PdAl (space group P213), 0.2 at.% excess Al by RPBE + transition-state theory with r²SCAN vibrations (remark: the same calculation in r2SCAN missed its lab check on diffusion in compounds) => Arrhenius activation energy at 300 °C of the net-transport (not tracer) diffusivity of Al 2.79 eV, log10 of the net-transport (not tracer) diffusivity of Al in cm²/s at 100 °C -38.4, log10 of the net-transport (not tracer) diffusivity of Al in cm²/s at 300 °C -25.6, log10 of the net-transport (not tracer) diffusivity of Al in cm²/s at 400 °C -21.9
Al3Ni (space group Pnma), stoichiometric composition by r²SCAN + transition-state theory with r²SCAN vibrations (remark: this method missed its lab check on diffusion in compounds; leaves out a mechanism that could be faster; a lower path may exist) => Arrhenius activation energy at 300 °C of the net-transport (not tracer) diffusivity of Al (along c) 1.98 eV, log10 of the net-transport (not tracer) diffusivity of Al in cm²/s at 100 °C (along c) -27.9, log10 of the net-transport (not tracer) diffusivity of Al in cm²/s at 300 °C (along c) -18.6, log10 of the net-transport (not tracer) diffusivity of Al in cm²/s at 400 °C (along c) -16.0, prefactor of the net-transport (not tracer) diffusivity of Al (along c) 0.06 cm²/s, activation volume of the net-transport (not tracer) diffusivity of Al (along c) 0.87 atomic volumes
CuAl2 (space group I4/mcm), 0.2 atomic percent excess aluminum by r²SCAN + transition-state theory with r²SCAN vibrations (remark: this method missed its lab check on diffusion in compounds; a lower path may exist) => Arrhenius activation energy at 300 °C of the net-transport (not tracer) diffusivity of Al (in the basal plane) 2.01 eV, log10 of the net-transport (not tracer) diffusivity of Al in cm²/s at 100 °C (in the basal plane) -27.7, log10 of the net-transport (not tracer) diffusivity of Al in cm²/s at 300 °C (in the basal plane) -18.2, log10 of the net-transport (not tracer) diffusivity of Al in cm²/s at 400 °C (in the basal plane) -15.6, prefactor of the net-transport (not tracer) diffusivity of Al (in the basal plane) 0.3 cm²/s, activation volume of the net-transport (not tracer) diffusivity of Al (in the basal plane) 1.05 atomic volumes
ZrAl (space group Cmcm), 0.2 at.% excess Al by RPBE + transition-state theory with r²SCAN vibrations (remark: the same calculation in r2SCAN missed its lab check on diffusion in compounds; a lower path may exist) => Arrhenius activation energy at 300 °C of the net-transport (not tracer) diffusivity of Al (along c) 3.18 eV, log10 of the net-transport (not tracer) diffusivity of Al in cm²/s at 100 °C (along c) -44.4, log10 of the net-transport (not tracer) diffusivity of Al in cm²/s at 300 °C (along c) -29.5, log10 of the net-transport (not tracer) diffusivity of Al in cm²/s at 400 °C (along c) -25.4